Computed values

Ge(100)-(2×1), with one H on each dimer atom, after adsorbing 12.5 O per nm², 1.28 nm² cell | RPBE//r2SCAN+rVV10 (remark: a rebuilt layer, which a real surface needn't reach; r2SCAN+rVV10 missed its lab check on level shifts) | shift of the vacuum level from the unmodified surface (against the potential deep in the slab): 1.52 eV
α-cristobalite SiO2(101) surface, reconstructed and NH2-decorated, after 2.5 NH2/nm² were exchanged for F, 1.63 nm² supercell | rev-vdW-DF2//r2SCAN+rVV10 (remark: the surface is metastable, as it has a lower form) | shift of the vacuum level from the unmodified surface (against the potential deep in the slab): 1.22 eV
AlN(10-10), with one F on each top Al and one H on each top N, after replacing 2.2 N per nm² by 3 F each, 0.93 nm² cell | r2SCAN+rVV10 (remark: a rebuilt layer, which a real surface needn't reach) | shift of the vacuum level from the unmodified surface (against the potential deep in the slab): 0.26 eV
silicon (100) surface, initially bare with p(2×2) buckled dimers, with 5.1 × 10¹⁴ I atoms/cm² adsorbed, 1.18 nm² supercell | r2SCAN+rVV10 (remark: this method missed its lab check on level shifts) | shift of the vacuum level from the unmodified surface (against the potential deep in the slab): 0.13 eV
originally adsorbate-free (001) facet of anatase TiO2 after an uptake of 0.8 HF per nm², 1.28 nm² supercell | HSE06//r2SCAN+rVV10 (remark: a rebuilt layer, which a real surface needn't reach; the starting surface has a lower form) | shift of the vacuum level from the unmodified surface (against the potential deep in the slab): 0.52 eV